ordered Sn0.5Ge0.5O2 (space group Pmn2_1, No. 31), neutral v(O) defect (next to 2 Ge and 1 Sn), 24-atom cell, from the pure elements / PBE / ΔEf 4.06 eV